amorphous In-Zn mixed oxide with a molar In-to-Zn ratio of 2:1, In atom (bonded to 6 O at 2.08 to 2.42 Å), undefected host, quenched structure no. 5 by r2SCAN with semicore states (remark: such values missed their lab check, which had only other elements; a learned potential made the glass) -> ¹¹⁵In quadrupole coupling C_Q (eQV_zz/h) -171 MHz
amorphous In-Zn mixed oxide with a molar In-to-Zn ratio of 5:1, In atom (bonded to 5 O; 3.31 Å from the defect) at interstitial H (charge -1; as H on metal; nearest metals Zn at 1.7 Å, In at 2.0 Å, Zn at 2.5 Å, Zn at 3.2 Å and In at 3.3 Å) by LAK on r2SCAN geometries (remark: such values missed their lab check, which had only other elements; a learned potential made the glass; usually not the lowest form at this charge) -> ¹¹⁵In quadrupole coupling C_Q (eQV_zz/h) 110 MHz